Calculated properties

PBEsol on HSE06 geometries run on HfO2-covered GaN(0001), mean line of the regular Ga atoms inside the GaN in a stack (remark: one small model of the interface) finished: RMS deviation of per-atom initial-state Ga 2p shifts from their mean = 0.06 eV